r2SCAN gives P migration by the interstitial mechanism in CoSi2 (Fm-3m) (at rest P takes a site of Co and pushes that atom out, at the highest saddle for diffusion in three dimensions, P next to 3 Si and 3 Co, host Si displaced off the lattice sites) a QTAIM atomic charge q(P) of -1.33 e and a P Bader volume of 15.7 Å3.
r2SCAN predicts that interstitial P in Al (Fm-3m) (most stable site, P next to 6 Al, host Al displaced off the lattice sites) has a QTAIM atomic charge q(P) of -2.75 e and a P Bader volume of 25.5 Å3.
r2SCAN predicts that interstitial P in zinc-blende InP (F-43m) (charge +3) has a net Bader charge of one phosphorus atom located 0.0 Å from the centre of the defect of 0.11 e, a P Bader charge averaged over 4 atoms located 2.4 Å from the center of the defect of -0.72 e, an In Bader charge averaged over 6 atoms located 3.2 Å from the center of the defect of 0.82 e, a P Bader charge averaged over 5 atoms located 5.0 Å from the center of the defect of -0.80 e and an In Bader charge averaged over 3 atoms located 5.2 Å from the center of the defect of 0.81 e.
r2SCAN gives P bound to the O vacancy in IrO₂ (P4₂/mnm, No. 136) (P coordinated by 3 Ir and 1 O) a QTAIM atomic charge q(P) of 0.77 e and a P Bader volume of 12.3 Å3.
r2SCAN on r2SCAN+rVV10 geometries predicts that a P atom (bonded to 3 O and C) of intact adsorbed BuPO3H2 on bare (111)-oriented copper surface (adsorption density 0.67 nm⁻²) has a ground-state QTAIM charge of P of 3.46 e, a QTAIM charge of P in the presence of the core hole, including the hole's charge of 2.73 e and a Bader electrons gained by the adsorbate upon core-hole creation (overestimates the charge transfer) of 0.35.
r2SCAN predicts that a phosphorus–nitrogen defect pair (PSi–NO) in ZrSiO₄ (I4₁/amd, No. 141) (charge 0, atom: P with 1 N at 1.56 Å and 3 O at 1.57 Å, part of the defect) has a P Bader charge q (ground state) of 3.64 e.
r2SCAN gives an P atom occupying an Ta site in amorphous Ru₃₇Ta₃₇N₂₆ (averaged over sites) (remark: a learned potential made the glass) a Bader effective charge of P, positive for electron loss of -0.09 e, a Bader volume of P of 15.3 Å3, a magnetic moment of P of 0 μB and a separation of the phosphorus atom from its closest neighbor of 2.02 Å.
r2SCAN gives an P atom occupying an Ru site in amorphous Ru₅₀Ti₅₀ (averaged over sites) (remark: a learned potential made the glass) a Bader effective charge of P, positive for electron loss of -1.16 e, a Bader volume of P of 17.5 Å3, a magnetic moment of P of 0 μB and a separation of the phosphorus atom from its closest neighbor of 2.40 Å.